Computed values

Q: What does r²SCAN+rVV10 give for a-La₀.₅Zr₀.₅OxNy (N/(N+O) = 0.25) (remark: a learned potential made the glass)?
A: The electronic contribution to the dielectric constant is 5.09 and the ε(0) is 25.5.

Q: What does r²SCAN+rVV10 give for a-Si₀.₇₅Zr₀.₂₅OxNy (N/(N+O) = 0.14) (remark: a learned potential made the glass)?
A: The electronic contribution to the dielectric constant is 2.98 and the ε(0) is 7.32.